formula	space group	functional	lowest zone-centre optic mode frequency (negative when imaginary) [cm^-1]
Hf2VSi2	P4/mbm	PET-OMat-S (machine-learned potential)	72.20
Pb2AlBiO6	Fm-3m	PBEsol	-157.6